DFT results

When Lu incorporated on the Sc sublattice in ScNi2Al2 (space group P4/nmm) (1 out of 8) is calculated with MS-B86bl (remark: doubtful: it includes the strain energy of another functional's geometry), the ΔE_sub is -0.12 eV. When LiTl2TiCl6(10-10) (space group P-3m1) (11.9 Å thick film) is calculated with HSE06, the magnetization M is 0.10 μB per atom. When Zr incorporated on the Ti sublattice in Ti2O3 (space group Immm) (12.5% Zr substitution) is calculated with HSE06 (remark: doubtful: the run may have ended in a false, metastable or unconverged electronic or spin state), the near-Fermi-level density of states (DOS, window half-width ≈ 0.4 eV) is 0.206 states/eV per atom. We ran LDA (VWN) on FeCoAl2 (space group I4_1/amd) and found that its near-Fermi-level density of states (DOS, window half-width ≈ 0.4 eV) is 0.806 states/eV per atom, its spin polarization ratio near the Fermi energy is -31.46 % and its largest on-site spin moment is 0.481 μ_B.